Relaxed structures from a DFT study of interstitial H in amorphous In-Si oxide (In:Si = 14:1)

They can include metastable forms and reference structures, such as a clean host or a free molecule. Learned potentials proposed many of the starting structures, and made any amorphous part.

A periodic cell (HIn56O92Si4, charge +1), relaxed in r2SCAN:
153
Lattice="12.5592 0 0 0 12.5592 0 0 0 12.5592" pbc="T T T"
O 4.854 1.021 0.161
O 6.302 4.445 0.17
In 11.35 6.444 0.333
O 7.63 1.948 0.383
In 8.499 4.164 0.397
In 9.008 0.205 0.51
O 7.488 9.225 0.495
In 5.324 8.892 0.551
O 10.192 8.188 0.67
O 6.11 6.953 0.955
O 3.296 8.384 0.992
In 8.254 7.317 1.176
In 1.429 3.929 1.315
O 9.465 10.854 1.401
O 2.424 1.892 1.549
O 12.285 2.387 1.535
O 9.617 5.673 1.477
O 0.087 11.473 1.5
O 6.901 12.174 1.463
O 3.178 5.418 1.606
In 1.936 9.84 1.607
In 11.257 9.858 1.593
In 4.758 12.005 1.755
O 0.212 5.94 1.864
In 5.456 5.22 1.961
O 2.72 11.683 2.14
O 0.296 8.62 2.341
In 0.873 0.629 2.432
O 8.895 3.35 2.4
In 7.601 10.265 2.399
In 7.275 1.827 2.532
O 5.431 9.945 2.491
O 9.291 0.833 2.574
O 5.455 3.239 2.788
In 10.747 2.403 2.969
Si 0.005 7.107 2.967
O 8.184 8.238 3.178
In 3.533 2.327 3.355
O 1.91 3.926 3.424
O 7.209 5.273 3.412
O 4.933 6.582 3.506
O 11.054 7.129 3.507
O 4.698 0.482 3.554
In 9.395 5.109 3.599
In 2.994 5.788 3.795
O 2.72 9.5 3.832
O 11.721 0.799 4.048
In 4.627 8.665 3.965
O 10.932 10.329 4.01
O 11.221 4.096 4.109
O 1.055 6.729 4.183
In 9.764 12.164 4.164
O 2.034 0.945 4.251
O 7.988 11.063 4.274
In 2.991 11.591 4.281
In 9.821 8.389 4.583
O 7.13 1.781 4.66
In 6.977 6.866 4.733
O 0.873 11.182 4.711
In 6.364 3.808 4.928
In 0.524 4.478 5.013
Si 12.095 10.434 5.174
O 4.43 2.751 5.275
O 9.057 6.543 5.271
O 3.494 7.434 5.346
O 6.166 8.646 5.383
O 8.555 4.034 5.457
In 1.752 8.435 5.461
In 5.474 0.772 5.561
In 0.535 0.691 5.785
O 2.607 4.896 5.817
O 12.344 8.939 5.759
O 4.468 11.4 5.756
O 9.46 0.471 6.023
O 0.953 2.734 6.146
In 7.316 10.192 6.104
O 5.989 5.56 6.227
O 9.278 9.398 6.283
H 7.904 12.523 6.412
In 8.545 2.257 6.508
O 11.685 11.342 6.498
In 9.8 5.204 6.816
O 12.055 5.175 6.834
O 7.029 12.241 6.794
In 3.055 3.017 6.876
In 3.971 6.111 6.876
O 6.631 2.868 7.233
O 2.358 9.655 7.299
O 4.29 1.134 7.439
O 1.773 12.282 7.387
O 10.22 3.151 7.551
O 1.75 7.245 7.597
In 3.752 11.622 7.703
In 10.469 0.162 7.847
O 12.225 1.144 7.934
In 12.352 3.265 7.901
O 10.247 6.965 8.039
In 0.506 10.553 7.974
O 4.226 4.465 8.236
In 12.365 6.789 8.227
O 4.172 7.765 8.19
O 7.246 9.855 8.231
In 6.498 4.78 8.26
Si 2.68 8.389 8.343
In 9.836 9.082 8.268
O 8.611 4.894 8.617
O 8.773 1.158 8.667
O 1.876 2.855 8.723
O 12.068 8.856 8.849
O 9.794 11.082 8.825
In 5.573 1.917 8.889
O 4.456 10.374 9.149
In 7.832 11.766 9.123
In 5.843 8.665 9.169
In 1.336 0.79 9.305
O 6.642 6.599 9.344
In 9.116 3.035 9.572
O 0.79 5.479 9.687
O 2.23 8.821 9.833
O 0.38 11.451 9.795
O 6.17 0.192 9.863
O 11.674 3.498 9.902
In 8.958 6.518 9.92
O 6.928 3.245 9.987
In 2.94 4.277 10.067
O 9.02 8.575 10.133
O 3.034 0.086 10.351
O 4.308 2.631 10.482
Si 12.122 4.916 10.604
O 10.974 6.088 10.681
In 3.251 10.611 10.841
In 0.322 8.992 10.872
O 3.867 5.863 11.113
O 5.365 8.318 11.117
O 8.188 11.562 11.341
O 0.772 1.22 11.415
In 5.974 6.275 11.406
O 9.692 3.255 11.553
In 5.94 2.664 11.822
O 8.146 6.103 11.801
In 9.208 9.722 11.845
In 6.219 12.119 11.828
In 2.907 1.599 11.945
O 2.215 3.607 11.943
O 11.348 10.07 11.883
In 12.471 11.869 11.877
In 11.629 2.424 11.99
O 10.756 0.547 12.078
O 0.644 7.324 12.059
O 1.58 10.327 12.079
O 12.287 4.525 12.197
O 4.691 10.837 12.407
In 2.607 6.711 12.535

A periodic cell (HIn56O92Si4, charge +1), relaxed in HSE06:
153
Lattice="12.5592 0 0 0 12.5592 0 0 0 12.5592" pbc="T T T"
O 4.863 1.01 0.151
O 6.315 4.434 0.184
In 11.351 6.441 0.337
O 7.623 1.936 0.419
In 8.507 4.179 0.387
In 8.996 0.188 0.542
In 5.334 8.89 0.543
O 7.505 9.211 0.497
O 10.201 8.187 0.66
O 6.112 6.948 0.955
O 3.3 8.393 0.953
In 8.26 7.319 1.173
In 1.444 3.916 1.309
O 9.477 10.846 1.422
O 6.907 12.123 1.434
O 2.424 1.887 1.549
O 12.286 2.388 1.54
O 9.599 5.682 1.485
O 0.096 11.485 1.485
O 3.16 5.422 1.598
In 1.952 9.842 1.579
In 11.27 9.864 1.569
In 4.778 11.997 1.75
O 0.198 5.962 1.859
In 5.456 5.224 1.965
O 2.743 11.665 2.123
O 0.309 8.641 2.311
In 0.866 0.636 2.418
O 8.918 3.361 2.391
In 7.61 10.246 2.401
O 5.443 9.923 2.482
O 9.279 0.843 2.599
In 7.297 1.89 2.55
O 5.438 3.253 2.796
In 10.758 2.4 2.972
Si 0.014 7.135 2.956
O 8.19 8.221 3.172
In 3.534 2.319 3.353
O 1.908 3.929 3.418
O 7.191 5.259 3.445
O 4.694 0.481 3.54
O 4.908 6.573 3.499
O 11.074 7.178 3.508
In 9.384 5.095 3.607
In 2.981 5.787 3.788
O 2.742 9.505 3.832
O 11.725 0.803 4.05
In 4.636 8.652 3.958
O 10.939 10.338 4.039
O 11.222 4.095 4.098
O 2.024 0.939 4.223
O 1.074 6.755 4.157
In 9.77 12.161 4.165
O 8.034 11.011 4.278
In 2.983 11.593 4.256
In 9.812 8.394 4.574
O 7.104 1.804 4.66
In 6.988 6.855 4.748
O 0.881 11.193 4.742
In 6.345 3.812 4.954
In 0.524 4.456 5.008
Si 12.105 10.435 5.192
O 4.416 2.739 5.282
O 9.069 6.532 5.257
O 3.498 7.441 5.35
In 1.769 8.452 5.446
O 6.187 8.645 5.354
O 8.554 4.035 5.473
In 5.458 0.773 5.551
O 4.423 11.438 5.749
In 0.55 0.694 5.78
O 2.609 4.899 5.807
O 12.372 8.941 5.757
O 9.458 0.494 6.008
In 7.339 10.172 6.117
O 0.963 2.73 6.153
O 5.977 5.561 6.234
O 9.267 9.332 6.309
H 7.887 12.524 6.367
In 8.541 2.265 6.518
O 11.691 11.324 6.522
O 7.02 12.231 6.738
In 9.798 5.206 6.826
O 12.058 5.154 6.823
In 3.057 3.03 6.888
In 3.956 6.121 6.876
O 6.639 2.88 7.254
O 2.339 9.659 7.292
O 1.77 12.299 7.409
O 4.309 1.141 7.455
O 10.204 3.166 7.568
O 1.759 7.248 7.603
In 3.742 11.639 7.692
In 10.462 0.164 7.825
O 12.211 1.15 7.914
In 12.342 3.263 7.903
In 0.516 10.565 7.99
O 10.282 6.945 8.052
O 4.213 4.479 8.233
In 12.386 6.776 8.207
O 4.163 7.78 8.183
O 7.186 9.885 8.238
In 6.492 4.786 8.267
Si 2.674 8.406 8.339
In 9.896 9.068 8.274
O 8.6 4.908 8.626
O 8.78 1.152 8.667
O 1.874 2.863 8.727
O 9.778 11.077 8.773
In 5.592 1.905 8.902
O 12.085 8.854 8.852
O 4.409 10.387 9.142
In 7.845 11.756 9.136
In 5.815 8.673 9.171
In 1.317 0.807 9.312
O 6.621 6.593 9.349
In 9.102 3.037 9.57
O 0.74 5.488 9.681
O 2.22 8.84 9.825
O 0.348 11.486 9.786
O 6.197 0.19 9.877
O 11.661 3.493 9.902
In 8.952 6.521 9.928
O 6.933 3.231 9.997
In 2.969 4.256 10.081
O 9.046 8.573 10.118
O 2.999 0.104 10.378
O 4.334 2.627 10.489
Si 12.096 4.909 10.611
O 10.933 6.058 10.733
In 3.241 10.638 10.843
In 0.329 8.982 10.878
O 3.868 5.854 11.126
O 5.396 8.315 11.118
O 8.198 11.542 11.346
O 0.748 1.225 11.417
In 5.973 6.277 11.41
O 9.675 3.244 11.55
In 5.953 2.656 11.837
O 8.133 6.106 11.798
In 9.212 9.706 11.841
In 6.232 12.102 11.831
O 2.233 3.589 11.944
O 11.35 10.07 11.873
In 12.452 11.876 11.867
In 2.911 1.593 11.95
In 11.615 2.419 11.996
O 0.65 7.314 12.046
O 10.745 0.55 12.129
O 1.571 10.332 12.062
O 12.293 4.507 12.195
O 4.698 10.83 12.391
In 2.607 6.711 12.534

A periodic cell (HIn56O92Si4, charge -1), relaxed in r2SCAN:
153
Lattice="12.5592 0 0 0 12.5592 0 0 0 12.5592" pbc="T T T"
O 4.828 0.973 0.123
O 6.231 4.369 0.127
In 11.32 6.457 0.324
In 8.463 4.157 0.375
O 7.461 9.254 0.437
O 7.646 1.999 0.475
In 5.265 8.857 0.548
In 9.006 0.233 0.587
O 10.165 8.209 0.632
O 6.1 6.929 0.945
O 3.239 8.351 1.042
In 8.235 7.338 1.118
In 1.431 3.924 1.336
O 6.885 12.101 1.359
O 9.585 5.688 1.456
O 0.121 11.437 1.528
O 2.426 1.899 1.567
O 12.293 2.464 1.55
O 3.152 5.405 1.598
In 1.909 9.86 1.601
In 11.23 9.864 1.602
O 9.464 10.884 1.568
In 4.761 12.058 1.695
In 5.448 5.19 1.944
O 0.193 5.948 1.856
O 2.725 11.698 2.124
O 0.263 8.618 2.341
In 0.862 0.649 2.429
O 8.914 3.388 2.412
In 7.556 10.258 2.384
O 5.396 9.929 2.456
O 9.251 0.885 2.634
In 7.274 1.911 2.583
O 5.443 3.244 2.817
In 10.752 2.414 2.995
Si 12.541 7.108 2.965
O 8.168 8.238 3.131
In 3.538 2.306 3.379
O 1.904 3.929 3.45
O 7.173 5.266 3.438
O 4.72 0.476 3.549
O 4.902 6.58 3.479
O 11.028 7.119 3.502
In 9.362 5.119 3.6
In 2.98 5.783 3.796
O 2.681 9.495 3.813
In 4.593 8.672 3.938
O 11.785 0.794 3.955
O 10.921 10.335 4.013
O 11.201 4.12 4.129
In 9.709 12.13 4.149
O 1.035 6.729 4.178
O 7.864 11.168 4.232
In 2.97 11.594 4.244
O 2.035 0.941 4.273
In 9.782 8.386 4.556
O 7.104 1.78 4.69
In 6.932 6.888 4.725
O 0.854 11.164 4.746
In 6.34 3.813 5
In 0.502 4.494 5.029
Si 12.068 10.412 5.189
O 4.413 2.745 5.291
O 9.013 6.543 5.258
O 3.477 7.435 5.342
O 6.168 8.708 5.293
O 8.526 3.988 5.481
In 1.736 8.446 5.457
In 5.494 0.717 5.602
O 12.316 8.902 5.734
O 4.403 11.37 5.719
In 0.482 0.678 5.772
O 2.573 4.905 5.833
O 9.735 0.627 5.907
O 0.898 2.725 6.141
In 7.238 10.335 6.07
O 5.95 5.601 6.242
O 9.245 9.502 6.168
In 8.471 2.133 6.502
O 11.659 11.296 6.523
In 9.753 5.184 6.807
O 12.022 5.19 6.845
In 3.011 3.014 6.869
In 3.925 6.134 6.907
O 6.802 12.221 6.981
O 6.579 2.902 7.227
O 2.317 9.655 7.285
O 4.204 1.156 7.444
O 1.715 12.28 7.389
O 10.175 3.172 7.572
O 1.736 7.248 7.609
In 3.703 11.633 7.655
In 10.4 0.117 7.819
In 12.287 3.246 7.893
O 12.161 1.123 7.957
O 10.179 7.009 7.981
In 0.467 10.543 7.997
O 7.295 9.659 8.098
O 4.183 4.473 8.235
In 12.305 6.831 8.214
O 4.165 7.801 8.203
In 9.581 9.089 8.19
In 6.464 4.81 8.275
Si 2.666 8.406 8.344
O 8.717 1.176 8.583
O 8.576 4.927 8.602
O 1.825 2.862 8.71
O 9.624 11.082 8.787
In 5.508 1.953 8.865
O 12.035 8.86 8.864
In 7.624 11.786 8.998
O 4.406 10.408 9.105
In 1.289 0.793 9.3
In 5.847 8.734 9.26
O 6.605 6.614 9.379
In 9.053 3.036 9.534
O 0.762 5.514 9.677
O 2.202 8.851 9.826
O 0.327 11.453 9.815
O 11.689 3.498 9.915
In 8.917 6.522 9.918
O 6.891 3.333 9.961
O 6.329 0.52 10.102
In 2.884 4.262 10.066
O 9.012 8.561 10.145
O 3.006 0.097 10.309
H 6.618 10.464 10.353
O 4.278 2.659 10.482
Si 12.097 4.939 10.583
O 10.94 6.1 10.633
In 3.222 10.633 10.819
In 0.281 9.018 10.862
O 3.785 5.839 11.111
O 5.205 8.225 11.141
O 0.771 1.226 11.412
In 5.908 6.2 11.401
O 8.423 11.709 11.433
O 9.656 3.235 11.516
In 6.326 11.787 11.747
In 6.004 2.493 11.758
O 8.106 6.077 11.795
In 9.2 9.786 11.786
In 2.923 1.605 11.933
O 2.139 3.588 11.94
O 11.331 10.108 11.909
In 12.475 11.889 11.914
In 11.634 2.463 11.995
O 0.601 7.351 12.054
O 1.56 10.332 12.069
O 12.242 4.572 12.182
O 10.839 0.598 12.308
O 4.606 10.795 12.419
In 2.559 6.714 12.533

A periodic cell (HIn56O92Si4, charge -1), relaxed in HSE06:
153
Lattice="12.5592 0 0 0 12.5592 0 0 0 12.5592" pbc="T T T"
O 6.243 4.37 0.141
O 4.778 1.052 0.177
In 11.324 6.466 0.319
In 8.471 4.174 0.353
O 7.514 9.266 0.42
O 7.635 2 0.529
In 5.271 8.862 0.529
O 10.17 8.233 0.616
In 9.004 0.221 0.673
O 6.103 6.938 0.943
O 3.24 8.372 0.987
In 8.239 7.351 1.1
In 1.431 3.918 1.344
O 6.891 12.025 1.282
O 9.577 5.717 1.44
O 0.152 11.444 1.527
O 2.39 1.904 1.587
O 12.281 2.499 1.569
O 3.129 5.411 1.597
In 1.917 9.873 1.568
In 11.233 9.889 1.593
In 4.793 12.087 1.65
O 0.181 5.971 1.845
O 9.517 10.96 1.83
In 5.449 5.202 1.946
O 2.775 11.676 2.093
O 0.267 8.639 2.308
In 0.837 0.67 2.432
O 8.948 3.437 2.394
O 5.404 9.89 2.426
In 7.548 10.235 2.38
In 7.302 2.044 2.623
O 9.218 0.955 2.692
O 5.425 3.277 2.844
Si 12.551 7.134 2.949
In 10.762 2.426 3.024
O 8.172 8.227 3.111
In 3.538 2.292 3.375
O 4.724 0.477 3.525
O 1.896 3.935 3.457
O 7.162 5.259 3.46
O 4.872 6.558 3.471
O 11.044 7.151 3.495
In 9.361 5.138 3.594
In 2.961 5.774 3.799
O 2.691 9.498 3.804
In 4.584 8.64 3.894
O 11.805 0.815 3.959
O 11.195 4.135 4.142
O 10.939 10.323 4.082
In 9.679 12.077 4.087
O 1.05 6.756 4.152
O 7.817 11.154 4.221
In 2.975 11.594 4.199
O 2.037 0.926 4.254
In 9.774 8.389 4.522
O 7.073 1.811 4.706
In 6.935 6.869 4.738
O 0.862 11.176 4.812
In 6.312 3.818 5.046
In 0.502 4.481 5.039
O 9.019 6.539 5.241
O 6.153 8.682 5.243
Si 12.082 10.403 5.244
O 4.391 2.727 5.303
O 3.475 7.434 5.34
In 1.761 8.467 5.447
O 8.516 3.995 5.489
In 5.472 0.719 5.589
O 4.361 11.407 5.706
In 0.51 0.678 5.775
O 2.572 4.906 5.835
O 12.36 8.895 5.768
O 9.69 0.58 5.865
In 7.207 10.303 6.028
O 9.198 9.458 6.136
O 0.913 2.723 6.153
O 5.935 5.596 6.253
In 8.485 2.135 6.475
O 11.658 11.249 6.586
In 9.753 5.181 6.806
O 12.021 5.18 6.846
In 3.015 3.021 6.893
In 3.906 6.141 6.908
O 6.758 12.173 6.945
O 6.585 2.896 7.251
O 2.315 9.658 7.296
O 1.716 12.287 7.43
O 4.225 1.158 7.472
O 10.167 3.174 7.56
O 1.75 7.244 7.634
In 3.697 11.638 7.643
In 10.386 0.094 7.769
O 12.139 1.121 7.915
In 12.275 3.242 7.892
O 10.189 7.007 7.974
O 7.254 9.598 8.04
In 0.477 10.539 8.038
In 9.501 9.066 8.143
O 4.165 4.487 8.237
In 12.311 6.837 8.204
O 4.162 7.813 8.193
In 6.454 4.784 8.287
Si 2.663 8.413 8.35
O 8.715 1.167 8.538
O 8.57 4.916 8.599
O 1.817 2.869 8.723
O 9.559 11.066 8.719
In 5.528 1.92 8.899
O 12.095 8.842 8.91
In 7.584 11.78 8.9
O 4.442 10.458 9.11
In 5.827 8.71 9.229
In 1.258 0.809 9.307
O 6.584 6.574 9.378
In 9.041 3.014 9.515
O 0.703 5.523 9.669
O 2.241 8.888 9.832
O 0.267 11.505 9.813
O 11.655 3.496 9.903
In 8.909 6.494 9.912
O 6.9 3.292 9.979
O 6.359 0.467 10.118
In 2.91 4.248 10.083
O 9.004 8.529 10.097
O 2.958 0.127 10.346
H 6.764 10.441 10.285
O 4.3 2.658 10.488
Si 12.059 4.93 10.58
O 10.894 6.079 10.678
In 3.247 10.681 10.814
In 0.321 9.019 10.883
O 3.787 5.846 11.122
O 5.282 8.232 11.131
O 0.732 1.252 11.413
In 5.909 6.201 11.405
O 9.63 3.21 11.504
O 8.545 11.671 11.522
In 9.246 9.734 11.716
In 6.454 11.667 11.712
In 6.005 2.479 11.798
O 8.094 6.08 11.786
In 2.906 1.62 11.945
O 11.35 10.116 11.925
In 12.464 11.911 11.914
In 11.606 2.466 12.019
O 2.155 3.596 11.951
O 0.61 7.344 12.048
O 1.571 10.362 12.044
O 12.23 4.558 12.173
O 10.851 0.61 12.431
O 4.666 10.81 12.368
In 2.554 6.704 12.542

A periodic cell (HIn56O92Si4, charge +1), relaxed in r2SCAN:
153
Lattice="12.5592 0 0 0 12.5592 0 0 0 12.5592" pbc="T T T"
O 4.844 1.01 0.133
O 6.296 4.447 0.168
O 7.633 1.939 0.314
In 9.051 0.243 0.358
In 8.485 4.173 0.393
In 11.337 6.444 0.371
In 5.324 8.889 0.537
O 7.484 9.23 0.459
O 10.185 8.198 0.657
O 6.101 6.947 0.947
O 3.298 8.38 0.956
In 8.247 7.321 1.165
In 1.441 3.93 1.329
O 9.478 10.898 1.31
O 12.265 2.383 1.435
O 6.896 12.193 1.427
O 9.594 5.673 1.495
O 0.043 11.512 1.472
O 2.424 1.896 1.567
O 3.174 5.408 1.617
In 1.955 9.812 1.617
In 11.251 9.85 1.576
In 4.759 12.007 1.73
O 0.222 5.939 1.879
In 5.465 5.202 1.979
O 2.707 11.679 2.103
O 0.304 8.62 2.332
In 7.601 10.282 2.344
In 0.896 0.622 2.443
O 9.359 0.849 2.398
O 8.86 3.341 2.382
In 7.27 1.78 2.483
O 5.433 9.949 2.463
O 5.455 3.195 2.742
In 10.755 2.435 2.89
Si 0.013 7.11 2.978
O 8.178 8.252 3.142
In 3.559 2.309 3.377
O 1.901 3.915 3.446
O 7.181 5.244 3.463
O 4.929 6.591 3.5
O 11.058 7.136 3.5
O 4.69 0.443 3.559
In 9.352 5.058 3.625
In 2.99 5.781 3.809
O 2.755 9.488 3.816
O 11.755 0.809 3.895
O 10.924 10.307 3.901
In 4.658 8.68 3.979
In 9.799 12.162 3.985
O 11.225 4.096 4.057
O 1.063 6.735 4.191
O 7.999 11.153 4.175
O 2.033 0.947 4.288
In 3 11.6 4.262
O 0.871 11.15 4.499
O 7.165 1.72 4.609
In 9.795 8.361 4.56
In 6.942 6.866 4.76
In 6.438 3.741 4.974
In 0.498 4.44 5.032
Si 12.113 10.429 5.05
O 4.469 2.734 5.288
O 9.025 6.501 5.26
O 6.226 8.716 5.347
O 3.501 7.417 5.354
In 1.758 8.442 5.448
O 8.583 3.882 5.491
In 5.534 0.726 5.589
In 0.417 0.644 5.736
O 12.34 8.954 5.689
O 2.566 4.858 5.842
O 4.446 11.381 5.758
O 9.798 0.553 5.86
In 7.334 10.367 6.043
O 0.838 2.655 6.174
O 5.979 5.544 6.242
O 9.266 9.449 6.196
O 11.735 11.404 6.33
H 10.109 12.467 6.515
In 8.549 2.017 6.626
O 12.007 5.147 6.83
In 9.734 5.157 6.821
O 7.038 12.349 6.84
In 3.018 2.974 6.855
In 3.944 6.09 6.889
O 6.66 2.819 7.265
O 2.291 9.703 7.292
O 4.199 1.139 7.446
O 1.673 12.305 7.385
O 1.692 7.285 7.544
O 10.127 3.179 7.625
In 3.681 11.62 7.679
In 12.245 3.22 7.912
In 0.367 10.612 7.924
O 10.198 6.991 7.994
O 4.224 4.451 8.239
In 12.309 6.814 8.166
O 4.109 7.777 8.175
In 9.712 9.11 8.204
O 7.272 9.802 8.16
O 12.071 1.163 8.255
In 6.465 4.781 8.269
Si 2.622 8.418 8.309
O 8.558 4.953 8.641
O 9.723 11.138 8.618
O 1.856 2.9 8.705
O 12.028 8.891 8.825
In 7.729 11.835 8.85
O 8.884 1.154 8.87
In 5.513 1.918 8.876
In 5.823 8.667 9.12
O 4.464 10.382 9.102
In 1.354 0.847 9.278
O 6.597 6.622 9.341
In 10.703 0.154 9.445
In 9.042 3.114 9.6
O 0.796 5.586 9.681
O 6.151 0.208 9.841
O 2.182 8.851 9.806
O 0.067 11.57 9.759
O 11.705 3.583 9.93
In 8.953 6.563 9.919
O 6.867 3.284 9.987
In 2.916 4.281 10.059
O 9.013 8.607 10.117
O 2.95 0.006 10.339
O 4.26 2.608 10.482
Si 12.141 5.016 10.603
O 10.97 6.163 10.68
In 3.308 10.536 10.831
In 0.279 8.94 10.854
O 3.854 5.848 11.119
O 5.31 8.346 11.087
O 8.237 11.597 11.272
O 0.797 1.214 11.445
In 5.954 6.291 11.396
O 10.742 0.536 11.618
O 9.708 3.254 11.575
In 5.907 2.671 11.818
O 8.136 6.112 11.791
In 9.203 9.741 11.825
In 6.261 12.117 11.786
In 11.687 2.489 11.921
O 2.184 3.599 11.94
O 11.36 10.093 11.864
In 0.043 11.843 11.926
In 2.904 1.588 11.951
O 1.59 10.302 12.045
O 0.636 7.331 12.089
O 12.299 4.6 12.192
O 4.723 10.844 12.384
In 2.595 6.692 12.542

A periodic cell (HIn56O92Si4, charge +1), relaxed in HSE06:
153
Lattice="12.5592 0 0 0 12.5592 0 0 0 12.5592" pbc="T T T"
O 4.854 0.995 0.115
O 6.307 4.436 0.176
O 7.634 1.923 0.331
In 9.053 0.228 0.379
In 8.494 4.185 0.39
In 11.335 6.451 0.386
In 5.335 8.883 0.522
O 7.499 9.22 0.463
O 10.189 8.202 0.661
O 3.306 8.383 0.919
O 6.102 6.938 0.953
In 8.249 7.324 1.166
In 1.455 3.921 1.314
O 9.488 10.896 1.345
O 12.259 2.393 1.426
O 6.893 12.172 1.428
O 9.575 5.683 1.514
O 0.038 11.538 1.453
O 2.424 1.896 1.559
O 3.14 5.41 1.603
In 1.975 9.807 1.584
In 11.261 9.861 1.562
In 4.772 11.996 1.713
O 0.201 5.978 1.884
In 5.458 5.194 1.98
O 2.722 11.661 2.075
O 0.318 8.657 2.305
In 7.599 10.269 2.341
In 0.889 0.638 2.413
O 9.355 0.858 2.407
O 8.867 3.342 2.373
O 5.437 9.924 2.447
In 7.27 1.808 2.482
O 5.429 3.187 2.707
In 10.762 2.431 2.884
Si 0.021 7.155 2.974
O 8.174 8.238 3.137
In 3.569 2.297 3.363
O 1.885 3.919 3.438
O 4.689 0.431 3.537
O 7.149 5.212 3.505
O 4.891 6.562 3.491
O 11.082 7.207 3.518
In 9.327 5.03 3.636
In 2.959 5.777 3.8
O 2.775 9.494 3.812
O 11.768 0.816 3.882
O 10.938 10.323 3.931
In 4.658 8.649 3.951
In 9.794 12.152 3.965
O 11.215 4.088 4.051
O 2.041 0.946 4.238
O 1.085 6.786 4.169
O 8.033 11.093 4.178
In 3.007 11.599 4.222
O 0.886 11.171 4.544
O 7.137 1.733 4.595
In 9.768 8.368 4.552
In 6.94 6.84 4.781
In 6.428 3.729 5.014
In 0.49 4.397 5.033
Si 12.117 10.456 5.076
O 9.027 6.488 5.247
O 4.461 2.718 5.285
O 6.229 8.697 5.311
O 3.5 7.42 5.354
In 1.777 8.468 5.441
O 8.581 3.887 5.514
In 5.529 0.715 5.576
In 0.47 0.637 5.69
O 12.378 9.001 5.733
O 9.753 0.568 5.818
O 2.561 4.849 5.838
O 4.397 11.424 5.751
In 7.344 10.325 6.042
O 0.835 2.632 6.192
O 9.258 9.395 6.226
O 5.969 5.536 6.257
O 11.73 11.446 6.344
H 10.21 12.548 6.446
In 8.576 2.045 6.641
O 12.015 5.128 6.82
In 9.738 5.165 6.835
O 7.003 12.293 6.811
In 3.034 2.983 6.87
In 3.927 6.097 6.885
O 6.674 2.815 7.277
O 2.283 9.718 7.294
O 1.66 12.326 7.405
O 4.213 1.149 7.463
O 1.698 7.302 7.542
O 10.13 3.198 7.643
In 3.665 11.636 7.668
In 12.247 3.222 7.932
In 0.368 10.622 7.925
O 10.227 6.971 8.01
In 12.328 6.812 8.143
O 4.22 4.465 8.235
O 4.102 7.786 8.167
In 9.748 9.096 8.224
O 7.235 9.792 8.161
O 12.048 1.196 8.348
In 6.46 4.778 8.279
Si 2.62 8.439 8.308
O 1.868 2.91 8.711
O 8.551 4.957 8.65
O 9.698 11.116 8.668
O 8.878 1.153 8.844
O 12.034 8.895 8.821
In 7.719 11.824 8.8
In 5.538 1.895 8.886
In 5.801 8.663 9.121
O 4.423 10.388 9.093
In 1.336 0.858 9.295
O 6.577 6.604 9.35
In 10.678 0.14 9.464
In 9.032 3.109 9.602
O 0.739 5.624 9.673
O 6.185 0.19 9.841
O 2.179 8.865 9.802
O 0.057 11.564 9.756
O 11.704 3.601 9.944
In 8.947 6.552 9.936
O 6.873 3.264 9.99
In 2.957 4.255 10.071
O 9.031 8.589 10.118
O 2.928 0.028 10.355
O 4.293 2.6 10.486
Si 12.122 5.033 10.62
O 10.926 6.144 10.75
In 0.284 8.943 10.85
In 3.295 10.569 10.825
O 3.854 5.839 11.131
O 5.348 8.332 11.087
O 8.251 11.587 11.318
In 5.954 6.288 11.403
O 0.788 1.211 11.46
O 10.73 0.542 11.623
O 9.698 3.254 11.571
In 5.924 2.663 11.831
O 8.123 6.11 11.798
In 9.207 9.729 11.822
In 6.278 12.104 11.786
In 2.912 1.582 11.949
In 11.685 2.494 11.91
O 2.202 3.578 11.929
O 11.361 10.09 11.863
In 0.031 11.846 11.915
O 1.585 10.312 12.033
O 0.64 7.335 12.075
O 12.32 4.602 12.199
O 4.736 10.835 12.359
In 2.589 6.695 12.532
